compound; space group; functional; imaginary part of the interband dielectric function at 3 eV; imaginary part of the interband dielectric function at 5 eV
TlAuSnTe2; P2/c; r2SCAN+rVV10; 16; 6.8